HSE06 hybrid DFT run on an O vacancy with added 2 H near the interface of amorphous SiO2 on amorphous InGaZnO4, 5.6 Å into the amorphous SiO2 from interface 2 (remark: one site in one model; the passivant doesn't stay bonded at the defect; includes a wider rearrangement of the stack; an unsure charge correction; its depth differs with its charge; not checked against measurements) finished: BE (positive if bound) vs. 2 separate interstitial H 4.1 Å into a-SiO2, EF set at the a-InGaZnO4 VBM = 1.69 eV, binding energy (positive if bound) relative to 2 separate atoms of interstitial H 4.1 Å into the amorphous SiO2, Fermi level at the CBM of amorphous InGaZnO4 = 1.06 eV